DFT results

## Ca8In2Pt (No. 2), Ga replacing In, 1 in 6
HSE06 results
remark: doubtful: it includes the strain energy of another functional's geometry
substitution energy E_sub: 0.3 eV

## Al2FeSc (No. 123)
HSE06 results
calculated band gap: 0.0 eV

## AgPPd5 (No. 123), Cd replacing Ag, 1 in 4
PBEsol results
electronic density of states near the Fermi level (within about 0.4 eV): 0.530 states/eV per atom

## beta-O2Pt
SevenNet-l3i5 (machine-learned potential) results
atomic volume: 11 Å³ per atom